Calculated properties

* VO₂, isolated sheet, same cell size and shape as NbO₂: LDA density of states within about 0.2 eV of the Fermi level 0.822 states/eV per atom, largest spin moment on one atom 0.000 μB, spin polarisation near the Fermi level -35.09 %